First-principles data

When intermetallic PtPd₄(110) (space group I4/m, #87) (slab thickness = 13.0 Å) is calculated with MACE-MPA-0 (machine-learned potential), the surface energy γ is 1.8 J/m².
When a Se_As center (site 2 of 2) in Ba₂GeAs₂ (space group P2₁/c, #14) (on 1 of 16 sublattice sites) is calculated with r2SCAN, the substitution energy E_sub is -0.8 eV.
In the lab, undoped Zr3N4 (phase not stated) shows a band gap of 2.2 eV (approximate value). When a C_N center (3-fold site) in trizirconium tetranitride (space group R3̄m, #166) (on 1 of 28 sublattice sites) is calculated with HSE06, the theoretical largest Eg near the Fermi energy is 1.779 eV and the theoretical electronic gap between occupied and empty levels is 0.000 eV.
When a neutral B interstitial in Au2Ag3 (space group C2/m) (30-atom cell) is calculated with r2SCAN, the electronic DOS in a window of about ±0.4 eV centered on the Fermi energy is 0.272 states/eV per atom.
We ran DD-RSH-CAM on a neutral O interstitial in PbSiO3 (space group P2/c) (60-atom cell) and found that its theoretical largest Eg near the Fermi energy is 5.275 eV and its theoretical electronic gap between occupied and empty levels is 5.275 eV.
We ran BEEF-vdW on an Ag_Pd center (site 3 of 3) in strontium palladium tin arsenide (Sr₂Pd₄Sn₃As) (space group P4̄m2, #115) (on 1 of 16 sublattice sites) (remark: doubtful: it includes the strain energy of another functional's geometry) and found that its substitution energy E_sub is 0.9 eV.
When a Co_Mn center (site 1 of 4) in elemental manganese (space group I4̄3m, #217) (on 1 of 29 sublattice sites) is calculated with MACE-MPA-0 (machine-learned potential), the substitution energy E_sub is 0.1 eV.
When a neutral Sb_As center (site 3 of 7) in Ga₇AlAs₇Sb (space group R3m, #160) (48-atom supercell, referenced to the pure elements) is calculated with r2SCAN, the energy of formation is 0.9 eV.
When chromium aluminum selenide (CrAlSe₃) (space group Cmc2₁, #36) is calculated with r2SCAN+rVV10, the ΔEf is -0.9 eV atom⁻¹.
We ran r2SCAN on a (010)-oriented slab of intermetallic Pd₈AgZn₂ (ca. 10 Å thick, in the ordered crystal's own setting, outermost Pd sites occupied by Pt) and found that its electronic DOS in a window of about ±0.2 eV centered on the Fermi energy is 0.988 states/eV per atom.
We ran r2SCAN+rVV10 on an Au_Mo center in wolframite-type nickel(II) molybdate (space group P2/c, #13) (on 1 of 4 sublattice sites) (remark: not the ground state) and found that its M_tot per cell is 7 Bohr magnetons and its maximum local spin moment is 1.605 Bohr magnetons.
When Pt substituting for Ag (site 2 of 4) in Ag7Cu2 (space group P-3m1) (1 in 28) is calculated with HSE06 (remark: doubtful: it includes the strain energy of another functional's geometry), the substitution energy E_sub is -0.5 eV.